Computed values

[r2SCAN+rVV10] antiparallel bilayer of GaSe-type AlS on HfS2 sliding from AbC AccA to AbC BaaB stacking, stacking sequence read from the bottom up, capital letters denote anions, lattice-matched by strain (remark: not checked against measurements): sliding barrier out of AbC AccA stacking = 17.18 meV per unit cell, area-normalized sliding barrier for sliding away from AbC AccA stacking = 1.539 meV/Å², activation energy for interlayer sliding from AbC BaaB stacking = 6.98 meV per unit cell, peak sliding shear stress from AbC AccA stacking = 332 MPa